First-principles data

At the HSE level, a Ga atom (bonded to 6 O at 1.93 to 2.18 Å; 5.4 Å into the β-Ga2O3 from the interface) in a stack of a-SiO2/(010) β-Ga2O3 heterostructure (remark: one small model of the interface) shows an intrinsic-atomic-orbital (IAO) charge of Ga (ground state) of 1.13 e.
According to HSE, a Ga atom (bonded to 1 O at 1.81 Å and 3 N at 1.96 to 1.99 Å; 0.6 Å into the GaN from the interface) in a stack of GaN(1-100) with an overlayer of SiO2 (remark: one small model of the interface) has an intrinsic-atomic-orbital (IAO) charge of Ga (ground state) of 0.96 e.